Calculated properties

Formula  Symmetry  System  Method  Result
Mg4AgIn5  P4/mmm  -  PET-MAD-S 1.6 (machine-learned potential)  ΔEf -0.1 eV per atom
dinickel boride  I4/mcm  Al_B, 6.25% Al doping  v2-sregTM  mean density of states in a window of roughly ±0.4 eV centred on EF 0.664 states/eV per atom
Ti8Ru6CuAg  Fmm2  -  SCAN+rVV10  mean density of states in a window of roughly ±0.4 eV centred on EF 0.570 states/eV per atom
AgCuGa2Se4  I-4  -  B3LYP  elastic tensor component C44 33.02 GPa; ν (Hill average) 0.296; polycrystalline longitudinal sound velocity 4.010 km s⁻¹; transverse sound velocity vt of the polycrystalline aggregate 2.160 km s⁻¹; elastic-constant Debye temperature TD 245.9 K